First-principles data

[r2SCAN, from the optical spectrum] orthorhombic MgHf2N3 (#71): Drude plasma frequency = 5.39 eV
[r2SCAN] triclinic Cu2SnO3 (#2): calculated min. direct gap = 0.22 eV
[HSEsol] triclinic TlLuAu2Br6 (#1): electronic contribution to the dielectric constant = 3.67, lowest zone-centre optical mode frequency = 16 cm-1, highest Γ-point phonon frequency including LO–TO splitting = 248 cm-1
[HSE06] monoclinic Tl2La2Ag4ThTe8 (#12), temperature: 300: BTE-calculated κ_latt in the direction of easiest heat flow at 300 K (DFT-HSE06) = 0.45 W/(m·K), isotopically pure mean κL at 300 K (HSE06, BTE) = 0.31 W/(m·K), HSE06-BTE ratio of four-phonon to total scattering for heat-conducting modes at T = 300 K = 27.9 %, cutoff MFP giving half of the total lattice thermal conductivity at 300 K by the BTE with the HSE06 hybrid functional = 2.4 nm, lattice contribution to the a-axis thermal conductivity at 300 K (HSE06 + BTE) = 0.17 W/(m·K), κL along b at 300 K (BTE, HSE06) = 0.45 W/(m·K)
[HSE06] GaAl4As5 (R3m): calculated min. direct gap = 2.02 eV
[r2SCAN] tetragonal NiSc4N4H (#139) (remark: the magnetic order is undecided): total magnetic moment per atom = 0.10 Bohr magnetons per atom
[r2SCAN, from the Fermi surface] hexagonal CsHo2Te3 (#187): ⟨ħω_p⟩ = 2.31 eV
[r2SCAN] rhombohedral InCrO3 (#148): atomic volume = 11.2 A^3/atom
[r2SCAN's bands fitted to HSE06's (with spin-orbit coupling)] BaSrBiI (R3m), temperature: 900, bands: hse06, carriers: electrons, doping: 19: HSE06 band gap of the underlying bands, including spin–orbit coupling = 0.94 eV
[r2SCAN] Heusler Co2MnSi (#225): volumetric mass density = 7.64 g cm⁻³, electronic density of states at the Fermi level N(EF) = 0.28 per eV per atom
[r2SCAN] orthorhombic Mo3O8 (#65): formation energy = -2.08 eV atom⁻¹
[HSE06 with spin-orbit coupling] rhombohedral ordered Sn0.5Ge0.5Te0.5S0.5 (#160): proportion of conduction band edge spin polarization along one axis, HSE06 hybrid functional = 65 %, HSE06 spin-splitting energy ΔE at the CBM = 47 meV, Eg (HSE06+SOC) = 0.46 eV, HSE06 share of the spin texture along one axis near the VBM = 50 %, spin splitting at the top of the valence band with the HSE06 hybrid functional = 261 meV, VBM k-linear spin-splitting strength (HSE06+SOC) = 1.67 eV Å
[r2SCAN's bands fitted to HSE06's (with spin-orbit coupling)] tetragonal Zr2Ni2InBi (#122), temperature: 900, bands: hse06, carriers: electrons, doping: 19: HSE06 band gap of the underlying bands, including spin–orbit coupling = 0.50 eV
[r2SCAN] orthorhombic MgTi3N4 (#65), spin-orbit: if heavy: r2SCAN square-wire resistivity ρ (w = 8 nm, T = 300 K, any SOC correction included) = 36.9 μΩ-cm
[r2SCAN] rhombohedral LaAuAl4Ge2 (#166): bulk modulus B0 = 88 GPa
[r2SCAN] orthorhombic Au3Ga (#64): energy width of the hyperbolic regime = 0.00 eV, chroma C* = 5, perceptual lightness L* = 87, colour coordinate a* = 1, CIE b* = 5, lowest plasma energy ħω_p over all polarisations = 6.10 eV
[r2SCAN] tetragonal NaInSn2P4 (#82): total magnetic moment per atom = 0.00 Bohr magnetons per atom
[AMSET without the carriers' screening of phonons (r2SCAN's bands fitted to HSE06's, with spin-orbit coupling)] 2H-MoTe2, temperature: 600, bands: hse06, carriers: holes, doping: 19: p-type carrier mobility at 600 K computed with AMSET = 89 cm²/(V s), hole mobility μh at 600 K along the second-highest-mobility axis (AMSET) = 122 cm²/(V s), relative contribution of polar optical phonons to hole scattering in the pure crystal at 600 K = 88 %, hole POP scattering rate at 600 K (undoped crystal) = 16.0 per ps, hole mobility at p = 10¹⁹ cm⁻³ and 600 K (AMSET) = 52 cm²/(V s), p-type conductivity at p = 10¹⁹ cm⁻³ and 600 K (AMSET) = 84 S/cm
[r2SCAN] trigonal Ba5Bi6O18 (#150): lowest plasma energy ħω_p over all polarisations = 3.59 eV, ratio of the two largest principal plasma energies (smaller/larger) = 0.98, fraction of incident solar radiation absorbed by a flat surface = 56 %, luminous transmittance in daylight (10 nm film) = 86 %, LSPR quality factor −ε′/ε″ (λ = 633 nm) = 0.00, power reflection coefficient at 633 nm = 3 %
[PBEsol] K2In2BiSb (P4/nmm), wavelength: 1550, thickness: 10: CIE b* = 6, chroma C* = 6, fraction of incident solar radiation absorbed by a flat surface = 54 %, luminous transmittance in daylight (10 nm film) = 42 %, energy width of the hyperbolic regime = 0.50 eV, polarization-dependent reflectance difference (1550 nm) = 61 points
[AMSET (on r2SCAN's bands)] orthorhombic CdGeSe3 (#21), wavelength: 470, thickness: 500, diameter: 20, bias: 1.2, gap: HSE06, bands: semilocal: electron mobility in the photodiode = 145.7 cm²/(V s), mobility μp of holes in the photodiode material = 11.3 cm²/(V s)
[r2SCAN] cubic MoRuGe (#216): volumetric mass density = 8.94 g cm⁻³, formation energy ΔEcp relative to the most competing phases = 50 meV per atom, cohesive energy (E_coh) = 5.42 eV atom⁻¹
[r2SCAN+rVV10] hexagonal CuCrS2 (#186): G = 48 GPa, elastic modulus (E) = 125 GPa
[PBEsol] (114)-oriented tetragonal Sc2CoGa2Al10 surface (#123), no spin: specific surface energy = 1.33 J/m2
[Boltzmann transport with scattering in proportion to the density of states (r2SCAN's bands fitted to HSE06's, with spin-orbit coupling)] cubic BiRhTe (#198), temperature: 600, bands: hse06: S (undoped, T = 600 K, τ⁻¹ ∝ DOS) = 187 μV/K
[r2SCAN+rVV10] Na2TlBi (Fm-3m): total magnetic moment per atom = 0.00 Bohr magnetons per atom
[r2SCAN] tetragonal Mg6Ga2N (#127), no spin: volumetric mass density = 3.18 g cm⁻³, cohesive energy (E_coh) = 2.62 eV atom⁻¹, electronic density of states at the Fermi level N(EF) = 0.277 per eV per atom
[r2SCAN] hexagonal Zr6AsS4 (#189): calculated VBM–CBM gap = 0.00 eV
[G0W0@r2SCAN (with r2SCAN's spin-orbit coupling added)] KBiP2Se6 (P21): calculated lowest direct G₀W₀ quasiparticle gap including SOC = 2.35 eV, calculated offset of the smallest direct gap above the band gap in G0W0 with SOC = 0.08 eV
[r2SCAN+rVV10] triclinic BiNOF6 (#2), no spin: atomic volume = 14.0 A^3/atom
[HSE06] cubic Cd4In6Sb12Te (#217): calculated VBM–CBM gap = 1.44 eV
[r2SCAN] triclinic LiLu2AgMg8S12 (#1): formation energy = -1.71 eV atom⁻¹